Computed values

N12 run on Ni8AgCu3Sn4 (space group P4/mmm), As substituting for Sn (next to 4 Ag, 2 Cu and 8 Ni), 1 in 8 finished: N(E) within ~0.4 eV of E_F = 0.546 states/eV per atom
r2SCAN run on Nb2Sb12Te21 (space group #1), near configuration finished: total magnetic moment per cell = 2 μ_B, maximum site-projected spin moment = 0.832 μ_B
HSE06 run on ordered Sr0.8Ca0.2S (1 0 0) (space group #139), 4.2 Å thick layer finished: surface energy γ = 0.72 J/m2
MACE-MPA-0 (machine-learned potential) run on Sr2BiSbO4BrCl (space group #6) finished: formation energy per atom = -2.17 eV per atom
HSE06 run on Ta2MoSe4Te2 (space group #156), Cl-for-Te substitution (site 2 of 2), 1/8 substitution (remark: doubtful: the cells may differ in a second way, such as a distortion that only some of them made, so their differences needn't come from the stated change) finished: N(E) within ~0.4 eV of E_F = 0.398 states/eV per atom
PBEsol run on PdFe2Cu2Ni2 (space group #2) finished: atomic volume = 11.6 Å³/atom
PBEsol run on Sc3SeS2 (1 0 0) (space group #71), 5.5 Å thick layer finished: N(E) within ~0.2 eV of E_F = 0.589 states/eV per atom
PBEsol run on IrPt2CuAl8 (space group #21), neutral Cu on the Al site (next to 11 Al, 2 Cu and 2 Pt), 36 atoms per supercell, pure elements as reference finished: energy of formation = 0.67 eV
vdW-DF3-opt1 run on Y5Sc4In4 (1 0 1) (space group #87), 8.8 Å thick layer finished: N(E) within ~0.2 eV of E_F = 1.597 states/eV per atom
r²SCAN+rVV10 run on orthorhombic LuFeO3 (space group Pnma), (100) surface, 11.0 Å film (remark: doubtful: it includes the strain energy of another functional's geometry) finished: surface energy γ = 1.56 J/m2
PBEsol run on ZrTi6Sb6 (10-11) (space group #191), 4.3 Å thick layer finished: N(E) within ~0.2 eV of E_F = 0.960 states/eV per atom
mBEEF run on In2AlN2P (space group #44) (remark: doubtful: it includes the strain energy of another functional's geometry) finished: formation energy per atom = 0.05 eV per atom